Computed values

SrIrIn2 [Cmcm], (001) surface, 16.1 Å film by r2SCAN+SOC (remark: doubtful: it includes the strain energy of another functional's geometry) -> surface formation energy 0.9 J/m^2
(10-11) MgHfO₃ surface [R-3, rhombohedral], 8.7 Å thick film by HSEsol (remark: doubtful: it includes the strain energy of another functional's geometry) -> surface formation energy 1.7 J/m^2
(110) Sc₃Au₂Cu surface [P4/mmm, tetragonal], 11.7 Å thick film by r2SCAN+rVV10+SOC (remark: doubtful: it includes the strain energy of another functional's geometry) -> surface formation energy 1.5 J/m^2
(100) KSnH surface [Ama2, orthorhombic], 11.7 Å thick film by HSE06 -> surface formation energy 0.4 J/m^2
VCr [Imma], (110) surface, 9.4 Å film by MACE-MPA-0 (machine-learned potential) -> surface formation energy 3.2 J/m^2
(100) zircon-type LuVO₄ surface [I4₁/amd, tetragonal], 10.5 Å thick film by MACE-MPA-0 (machine-learned potential) -> surface formation energy 0.7 J/m^2
(010) Mg₂CdHgSe₄ surface [Cm, monoclinic], 6.4 Å thick film by r2SCAN -> surface formation energy 0.4 J/m^2
(001) BaIr₂ surface [P4₃32, cubic], 8.4 Å thick film by PBEsol -> surface formation energy 1.5 J/m^2
(110) Mg₂Cr₂O₇ surface [C2/m, monoclinic], 9.9 Å thick film by PBEsol -> surface formation energy 0.6 J/m^2
Cr2GaC [R-3m], (11-20) surface, 8.5 Å film by SevenNet-0 (machine-learned potential) -> surface formation energy 2.5 J/m^2
(11-20) ordered Mg₀.₅Hg₀.₅I surface [R-3m, rhombohedral], 12.3 Å thick film by LDA (remark: doubtful: it includes the strain energy of another functional's geometry) -> surface formation energy 0.1 J/m^2
(0001) Ti₂Pt₃Zn₂ surface [R-3m, rhombohedral], 19.9 Å thick film by HSE06 (remark: doubtful: it includes the strain energy of another functional's geometry) -> surface formation energy 0.9 J/m^2
TaMoB [Cmcm], (001) surface, 4.7 Å film by r2SCAN+rVV10+SOC -> surface formation energy 4.0 J/m^2
(10-11) Mn₃Ga₄ surface [R-3m, rhombohedral], 7.1 Å thick film by PBEsol -> surface formation energy 1.6 J/m^2
(100) Sr₂CuWO₆ surface [I4/m, tetragonal], 8.0 Å thick film by HSE06 (remark: doubtful: it includes the strain energy of another functional's geometry) -> surface formation energy 1.0 J/m^2
(100) Sr₂Pd₄As₃ surface [I-4m2, tetragonal], 6.4 Å thick film by r2SCAN -> surface formation energy 1.1 J/m^2